compound & system & method & remark & quadrupole coupling constant C_Q of ¹¹⁵In [MHz] & quadrupolar asymmetry parameter η$_{Q}$ \\
\hline
low-density a-InGaZnO$_{4}$ (ρ = 5.53 g/cm³) & In atom (with a share of the trapped electrons; neighbours O at 2.02, 2.21 and 2.32 Å; nearest metal Zn at 2.43 Å; 2.98 Å from the defect) at an O vacancy holding one H (charge -1; as H on metal; the missing O was bonded to 3 In and 1 Ga; nearest metals Ga at 1.9 Å, In at 2.6 Å, In at 2.7 Å, In at 3.1 Å and Ga at 3.2 Å) & HSE06 on r2SCAN geometries & such values missed their lab check, which had only other elements; a learned potential made the glass; metals trap two of the electrons, and in HSE06 such forms are almost never as stable as charge +1; includes a lasting rearrangement of the glass & -594 & 0.17 \\